Q: What does ωB97X-D3(BJ) give for the activated complex of the bimolecular gas-phase abstraction in which MoO₂F₂ and SiCl₃ react to form MoO₂F and SiCl₃F (S = 1/2 pathway)?
A: The Mo-F distance (breaking bond) is 1.97 Å, the Mo–F Mayer BO (bond being broken) is 0.53, the forming Si–F bond length is 2.22 Å and the forming-bond Si-F Mayer BO is 0.28.

Q: What does r2SCAN+rVV10 give for the ligand transfer O* + SF4 → O-SF3* + F*, which hands F to a top Ni atom (originally bonded to 5 O) on adsorbate-free NiO(100) (surface area of 1.38 nm² per cell)?
A: The equilibrium length of the newly formed F-Ni bond in the optimized product structure is 2.05 Å and the equilibrium length of the newly formed S-O bond in the optimized product structure is 1.53 Å.

Q: What does r2SCAN+rVV10 give for the antipolar Pbca phase of ZrO₂ with 6.25% cation-site Sc and 3.12% anion-site H substitution (zero pressure, one Zr₃₀Sc₂O₆₂H₂ SQS)?
A: The effective coordination number (ECN) of Sc is 7.0, the average bond distance of Sc to its bonded neighbors is 2.157 Å, the effective coordination number (ECN) of Zr is 6.8, the average bond distance of Zr to its bonded neighbors is 2.147 Å, the effective coordination number (ECN) of O is 3.5 and the average bond distance of O to its bonded neighbors is 2.144 Å.

Task: estimate the ωB97M-V//ωB97X-D3(BJ) (ωB97X-V for some structures) result for the formation of Ru(SiCl₃)Cl(CO)₃ from RuCl₂(CO)₃ and SiCl₂ via gas-phase insertion.
Answer: Eckart tunneling correction factor for the highest transition state at 100 °C 1, Eckart tunneling correction factor for the highest transition state at 200 °C 1, Eckart tunneling correction factor for the highest transition state at 300 °C 1 and Eckart tunneling correction factor for the highest transition state at 400 °C 1

Task: estimate the r2SCAN+rVV10 result for the etch step (*O)3Si(OH) + HF(g) + H2O(g) → (*O)2SiF(OH) + *OH + H2O(g) (HF breaking the Si-O back bond, with H2O as the proton's relay) on amorphous SiO2 with 1.4 free OH per nm² (at the Si that starts bonded to O at 1.62, O at 1.64, O at 1.64 and O at 1.66 Å, whose 1.66 Å bond breaks, 1.45 nm² cell) (remark: one patch of a glass that a learned potential made; one site of one small amorphous model; the surface is metastable, as it has a lower form).
Answer: highest occupied orbital energy of the initial slab on the absolute vacuum scale -8.00 eV, lowest unoccupied orbital energy of the initial slab on the absolute vacuum scale -2.22 eV, E_HOMO − E_vac of the slab (after the step, any gaseous product desorbed) -7.67 eV and vacuum-referenced energy of the slab's lowest unoccupied state after reaction and desorption of any volatile product -1.67 eV

Task: estimate the r2SCAN ΔSCF on r2SCAN+rVV10 geometries result for an O atom (in O4Ru; bonded to Ru) of reacted RuO4 (inserted into a surface bond) on dimerized Ge(100) (2×1) with a monolayer of Cl, one on each dimer atom (adsorbed at an areal density of 0.78/nm²) (remark: not checked against measurements; other products may be lower; less sure, as electrons probably drifted into a level that the hole pulls down).
Answer: E_B(O 1s) − E_B(O 1s, O bonded to Ru in RuO₄ gas) -2.80 eV and O 1s BE shift due to final-state effects, referenced to O bound to Ru in RuO₄ vapor -2.77 eV

Task: estimate the r²SCAN result for O_i near the a-HfO₂/a-InGaZnO₄ interface (1.6 Å inside amorphous InGaZnO₄ from interface 1, coordinated by 1 In, 1 O and 1 Zn in the 0 charge state and by 1 Hf, 1 In and 1 Zn in the -2 state) (remark: one site in one model; includes a wider rearrangement of the stack; not converged with the cell's size; the same calculation in HSE06 missed its lab check).
Answer: Hubbard U of the defect level, U_eff, with q = -1 as the middle charge state -0.75 eV

Q: What does transition-state theory with Eckart tunneling on PW6B95-D3(BJ)//ωB97X-D3(BJ) (ωB97X-V for some structures) give for the vapor-phase conversion of RuCl₂(CO)₃ and Al(CH₃)₃ into Ru(CH₃)Cl(CO)₃ and Al(CH₃)₂Cl by exchange of ligands (remark: not checked against measurements; in ωB97M-V at 300 °C it's limited by collisions, so only an upper bound; overstated, as the saddle lies below the reactants; the pair may be trapped as a complex)?
A: The decadic logarithm of the reaction rate constant in cm³ per molecule per second at 100 °C in the high-pressure limit is -9.5, the decadic logarithm of the reaction rate constant in cm³ per molecule per second at 200 °C in the high-pressure limit is -9.5, the decadic logarithm of the reaction rate constant in cm³ per molecule per second at 300 °C in the high-pressure limit is -9.4 and the decadic logarithm of the reaction rate constant in cm³ per molecule per second at 400 °C in the high-pressure limit is -9.5.

Q: What does r2SCAN+rVV10 give for the band of the Hf-Cl stretch of Cl bonded to Hf (3 modes per cell) at the reacting site before the step O-H* + O-HfCl3* → (O)2HfCl2* + HCl (earlier: HfCl4 binds at O-H and loses Cl as HCl) on (OH + H)/Si(100)-(2×1) with one pair on every dimer and all pairs oriented alike along the row (in-plane cell area of 1.2 nm²)?
A: The average length of the stretching bonds is 2.347 Å and the longitudinal Cartesian force constant between the bonded atoms is 12.9 eV/Å².

Q: What does HSE06 on r2SCAN geometries give for an O atom (bonded to 4 Zn; 3.39 Å from the defect) at interstitial H (charge -1; as H on metal; nearest metals Zn at 1.7 Å, Zn at 1.7 Å, Zn at 2.2 Å, Zn at 2.8 Å and Zn at 3.4 Å) in amorphous Ga-Zn mixed oxide with a molar Ga-to-Zn ratio of 1:5 (remark: such values missed their lab check; a learned potential made the glass; usually not the lowest form at this charge)?
A: The ¹⁷O QCC (C_Q) is -1.35 MHz.

Q: What does RPBE//rev-vdW-DF2 give for the reaction Ni(CH2CHCH2)2(g) + 12 N2O(g) → Ni(s) + 6 CO2(g) + 5 H2(g) + 12 N2(g) (remark: this method missed its lab check, putting depositions too far uphill)?
A: The electronic contribution to the reaction energy is -28.71 eV, the reaction free energy at 200 °C with each gas at 1 bar is -36.48 eV, the reaction free energy at 300 °C with each gas at 1 bar is -37.82 eV and the reaction free energy at 400 °C with each gas at 1 bar is -39.19 eV.

Q: What does r²SCAN give for silicon-site beryllium (Be(Si)) in orthorhombic RhSi (rhodium monosilicide) (Pnma, No. 62) (chemical potentials bounded by the elemental phases or spontaneous vacancy formation, competing compounds not considered) (remark: not checked against measurements)?
A: The defect formation energy of dissolved Be, Rh-rich chemical potentials, bulk Be reference is -0.53 eV and the defect formation energy of dissolved Be, Si-rich chemical potentials, bulk Be reference is 1.16 eV.

Task: estimate the BEEF-vdW on rev-vdW-DF2 geometries result for an ordered monolayer of the alcohol C8H18O (R-OH → RO* + ½ H2, R = octyl) on uncoated RuAl(110) substrate (areal density 5.32 nm⁻², 2-molecule supercell) (remark: this kind of calculation missed its lab check; r2SCAN+rVV10's magnetism here may be an artefact; such changes were mostly too negative).
Answer: work function change upon coating -2.10 eV

Task: estimate the harmonic transition-state theory on RPBE//rev-vdW-DF2 result for adsorbed SiH₃CH₃ splitting into adsorbed CH₃ and adsorbed SiH₃ on the Si-terminated (10-12) facet of TaSi₂, precovered with 3.9 N(CH₃)₂ nm⁻² (in-plane cell area 1.53 nm²) (remark: the layer rearranges into a higher form than its reference, and a lower one may exist; only an estimate, as no saddle converged).
Answer: log10 of the reactive uptake coefficient at 300 °C, excluding site blocking by the layer -36.4

Q: What does r2SCAN molecular dynamics give for the recoil ejection of AlF from the surface of rearranged form of amorphous Al2O3 with F (kick along the outward normal to the group AlF as a whole with ligands that it shared with its neighbours, which has 3 Al-O and 1 F-Al bonds to the surface and whose Al lies 2.74 Å below the highest atom, 1.11 nm² cell at 0 K, one trajectory after a recoil of 20.1 eV, the departing fragment being the kicked atoms with any ligands that hung on them, less any that have broken away) (remark: a learned potential made the glass)?
A: The spin moment integrated in the departing fragment's atomic spheres at 57.46 fs is 0.00 μB, the spin moment integrated in the departing fragment's atomic spheres at 72.03 fs is 0.00 μB, the spin moment integrated in the departing fragment's atomic spheres at 97.56 fs is 0.00 μB and the spin moment integrated in the departing fragment's atomic spheres at 132.38 fs is 0.00 μB.

Q: What does r2SCAN ΔSCF on r2SCAN+rVV10 geometries give for an N atom (in C6H18N3Ti; bonded to 2 C and Ti) of the adsorbed product of the step Ti(NMe2)4 → Ti(NMe2)3* + NMe2* on bare (111)-oriented iridium surface (adsorbed at an areal density of 0.98/nm²) (remark: not checked against measurements; the product may have lower forms; the hole is probably overscreened in this small cell)?
A: The N 1s binding energy shift with respect to N bound to 2 C and one Ti in gas-phase TDMAT (work function of the adsorbate-free surface added) is 0.51 eV and the final-state (screening) part of the N 1s shift (relative to N bonded to 2 C and Ti in gaseous Ti(NMe2)4, after adding the adsorbate-free surface's work function) is -1.77 eV.

Q: What does ωB97M-V//r2SCAN+rVV10 give for the reaction Cd* + 2 F* + 2 NH3(g) → Cd vacancy + CdF2(NH3)2(g) at a top Cd atom (originally bonded to 7 F) on (111) facet of CdF₂ (surface area of 1.50 nm² per cell) (remark: not checked against measurements)?
A: The overall reaction energy per removed atom is 3.16 eV.

Q: What does ωB97M-V/SMD//B3LYP-D4 give for H₃PO₄ + Ge(OH)₂(OGeH₃)₂ = P(O)(OH)₂(OGe(OH)₂(OGeH₃)) + GeH₃(OH) (aqueous, forward reaction) (non-ionized species at 1 mol·L⁻¹ in pure water, solvent not modeled explicitly) (remark: checked against only a few measurements)?
A: The Δ_rG(25 °C) is -0.1 kJ/mol and the electronic reaction energy is -5.1 kJ/mol.

Q: What does optB86b-vdW on r2SCAN geometries give for Sc impurity in cubic RuSi (ruthenium monosilicide) (Pm-3m, No. 221) (chemical potentials bounded by the elemental phases or spontaneous vacancy formation, competing compounds not considered) (remark: the same calculation in r2SCAN missed its lab check; may not be converged with the cell's size; this route is in doubt)?
A: The activation energy for Ru-vacancy-mediated diffusion at equilibrium under Ru-rich conditions, referenced to the most stable site is 7.09 eV and the Si-rich equilibrium activation enthalpy of diffusion via V_Ru, with its most stable site as the zero of energy is 5.28 eV.

Task: estimate the PBE0-D3(BJ)//ωB97X-D3(BJ) result for an intermediate of the gas-phase addition MoO2(acac)2 + BCl3 → MoO(BCl2O)(acac)2Cl (singlet, with both the old and the new bonds; acac: acetylacetonate) (remark: not checked against measurements).
Answer: enthalpy relative to the separated reactants at 298 K -20.3 kJ/mol

Task: estimate the r2SCAN molecular dynamics result for a PKA on the Al sublattice of hexagonal AlN (aluminium nitride) (P6₃mc, No. 186) (WZ, 4 bonds to N, 192-atom cell, 0 K, knock-on ≈3° off [0001], 3° from head-on with a bonded atom, impact parameter b = 0.1 Å to N 1.9 Å ahead).
Answer: maximum excursion d_max of the primary knock-on atom (PKA) following a recoil of 11.9 eV 0.78 Å, maximum excursion d_max of the primary knock-on atom (PKA) following a recoil of 14.3 eV 0.84 Å, maximum excursion d_max of the primary knock-on atom (PKA) following a recoil of 17.2 eV 0.90 Å, maximum excursion d_max of the primary knock-on atom (PKA) following a recoil of 20.6 eV 1.08 Å, maximum excursion d_max of the primary knock-on atom (PKA) following a recoil of 24.8 eV 1.16 Å and maximum excursion d_max of the primary knock-on atom (PKA) following a recoil of 29.7 eV 1.22 Å

Task: estimate the rev-vdW-DF2//r2SCAN+rVV10 result for H₂O₂/bixbyite-In₂O₃(111) (clean surface) (coverage 0.56 per nm², reacted: split into O2H (on In) and H (on O), 1 O-H bond opened) (remark: other products may be lower).
Answer: reactive adsorption energy relative to the gas-phase molecule (negative = exothermic) -1.86 eV

Q: What does RPBE give for cubic InAs (indium monoarsenide) (F-43m, No. 216) (under uniaxial compression along [100], all other stress components relaxed)?
A: The true compressive stress at 0.8% compression is 0.35 GPa, the true compressive stress at 2% compression is 0.86 GPa, the true compressive stress at 4% compression is 1.62 GPa, the true compressive stress at 6% compression is 2.32 GPa, the true compressive stress at 8% compression is 2.94 GPa and the true compressive stress at 10% compression is 3.47 GPa.

Task: estimate the r²SCAN result for tetragonal TiAl₃ (titanium trialuminide) (I4/mmm, No. 139) (tI8 D0₂₂, stretched along [001] under uniaxial stress) (remark: past the first instability in r2SCAN).
Answer: shortest Ti–Al bond length at peak stress among bonds present in the unstrained crystal 2.66 Å, longest Ti-Al distance at maximum stress among pairs that are neighbours in the undeformed lattice 3.31 Å, minimum Al–Al distance at maximum stress among atoms that are neighbors in the unstrained crystal 2.66 Å and length of the longest original Al–Al bond at the stress maximum 3.31 Å

Q: What does ωB97X-D3(BJ) give for the gas-phase protolysis GaF3 + PH3 → Ga(PH2)F2 + HF?
A: The d(Ga–P) of the new bond in the first product is 2.27 Å, the Mayer bond order of the first product's new gallium–phosphorus bond is 1.12, the Hirshfeld charge of Ga in the first product is 0.60 e, the r_H–F (new bond in product 2) is 0.93 Å and the Mayer's bond order for the new hydrogen-fluorine bond in the second-listed product is 0.97.

Q: What does DD-RSH-CAM give for a chlorine interstitial (Clᵢ) in C-type lanthanum sesquioxide (remark: the guest may have taken a host atom's site)?
A: The nearest-neighbour distance d_NN of Cl (neighbour: O), charge 0 is 2.53 Å and the nearest-neighbour distance d_NN of Cl (neighbour: La), charge -1 is 2.62 Å.

Task: estimate the r2SCAN+rVV10 result for rock salt Zn0.67Mg0.33O with S on 4.17% of the anion sites (stress-free, one quasi-random Zn32Mg16O46S2 cell).
Answer: unit-cell volume per cation site 19.55 Å^3

Q: What does r²SCAN give for an O atom (bonded to 4 Ga; to 3 Ga without the defect; 3.77 Å from the defect) at an O vacancy with one H 2.4 Å away (charge -1; as H on metal; the missing O was bonded to 4 Ga; the metals nearest to the vacant site are Ga at 1.2 Å, Ga at 1.5 Å, Ga at 3.2 Å, Ga at 3.4 Å and Ga at 3.4 Å) in Ga₂O₃ in the amorphous state (remark: not checked against measurements; a learned potential made the glass; metals trap two of the electrons; without the cell's charged background, about 0.2 eV higher per unit of positive charge; with the core hole its sign may differ)?
A: The O 1s binding energy shift in the initial-state approximation, relative to the O mean in the pristine film is 0.63 eV and the defect-induced initial-state shift in the O 1s binding energy of the same atom is 0.11 eV.

Q: What does HSE06 give for boron-site silicon (Si(B)) in c-boron nitride (charge 0, spin 1/2, about C3v symmetry, nucleus: B with 4 N at 1.54 to 1.57 Å, 2.61 Å from the atom with the most spin, mean of 6 alike) (remark: this charge is never the stable one; the cell is far too small for this state; in a test radical the isotropic part was over 25% off the all-electron value)?
A: The smallest-magnitude principal value of the ¹¹B hyperfine tensor is -0.65 MHz, the intermediate-magnitude principal value of the ¹¹B hyperfine tensor is -0.83 MHz, the largest-magnitude principal value of the ¹¹B hyperfine tensor is 1.06 MHz and the core-polarization correction to the ¹¹B Fermi-contact hyperfine coupling is -0.72 MHz.

Q: What does r2SCAN + Kubo-Greenwood on PBEsol geometries give for randomly placed Cu atoms on Ru sites in Ru (P63/mmc) (12.0 per 100 lattice sites, atoms at rest, averaged over directions)?
A: The residual electrical resistivity is 48.5 μΩ·cm and the residual electrical resistivity normalized by defect concentration is 4.0 μΩ cm per % of sites.

Task: estimate the r²SCAN result for an O atom (bonded to 2 In and 2 Zn; 2.71 Å from the defect) at an O vacancy holding two H (charge 0; as two H on metals; the missing O was bonded to 3 In and 1 Zn; nearest metals In at 2.0 Å, In at 2.1 Å, In at 2.4 Å, Zn at 2.7 Å and In at 3.3 Å) in amorphous In-Zn mixed oxide with a molar In-to-Zn ratio of 2:1 (remark: not checked against measurements; a learned potential made the glass; with the core hole its sign may differ).
Answer: O 1s binding energy shift in the initial-state approximation, relative to the O mean in the pristine film 0.02 eV and defect-induced initial-state shift in the O 1s binding energy of the same atom -0.11 eV

Q: What does r2SCAN+rVV10 give for PH₃ on GaN(10-10) with full OH coverage of the top Ga atoms and full H coverage of the top N atoms (one per atom) (non-dissociative adsorption, θ = 1.01 nm⁻²)?
A: The net QTAIM charge of the adsorbate is 0.02 e and the shift in the local vacuum level above the surface upon adsorption is -0.20 eV.